Computed values

At the transition-state theory on HSE06-D3(BJ)//r2SCAN+rVV10 with a CCSD(T) cluster correction level, the etch step (*O)Si(OH)3 + H2O(g) → *OH + Si(OH)4(g) (H2O breaking the last Si-O back bond; once the site has reacted with 2 H2O) on α-cristobalite SiO$_{2}$(101) with 4.9 NH$_{2}$ per nm² (simulation box with 1.63 nm² in-plane area) (remark: r2SCAN+rVV10 missed its lab check on barriers; a lower path may exist; the surface is metastable, as it has a lower form) shows a log10 of the elementary-step rate per free surface site in s⁻¹ from the gas at p = 1 Torr and T = 25 °C of -20.4, a log10 of the elementary-step rate per free surface site in s⁻¹ from the gas at p = 1 Torr and T = 250 °C of -11.3, a log10 of the elementary-step rate per free surface site in s⁻¹ from the gas at p = 1 Torr and T = 600 °C of -6.3, a log₁₀ of the surface reaction rate constant k (s⁻¹) from the adsorbed state at 25 °C of -17.9, a log₁₀ of the surface reaction rate constant k (s⁻¹) from the adsorbed state at 250 °C of -4.9 and a log₁₀ of the surface reaction rate constant k (s⁻¹) from the adsorbed state at 600 °C of 2.0.